Simulation summary

ZrSiO₄ (zirconium(IV) silicate) (Cmmm, no. 65), at 6 gigapascals; GGA-PBE; calculated band gap Eg 1.43 eV [observed: ZrSiO4 (body-centred tetragonal, I41/amd) at ambient pressure: band gap = 6.5 eV (approximate experimental value)]
hexagonal GST225, at 4.5 gigapascals; PBE0 (remark: doubtful: the run may have ended in a false, metastable or unconverged electronic or spin state); calculated band gap Eg 0.64 eV [observed: Ge2Sb2Te5 (hexagonal, P-3m1) at ambient pressure: optical gap = 0.5 eV]